Simulation summary

* m-HfO2, copper-magnesium pair (Cu_i–Mg_Hf): r2SCAN binding energy Eb (Mg_Hf^- + Cu_i^2+ → (Mg_Hf–Cu_i)^+, > 0 is attractive) 2.33 eV, binding energy Eb (Mg_Hf^2- + Cu_i^2+ → (Mg_Hf–Cu_i)^0, > 0 is attractive) 1.85 eV, binding energy Eb (Mg_Hf^2- + Cu_i^+ → (Mg_Hf–Cu_i)^-, > 0 is attractive) 1.12 eV, binding energy Eb (Mg_Hf^2- + Cu_i^- → (Mg_Hf–Cu_i)^3-, > 0 is attractive) 0.21 eV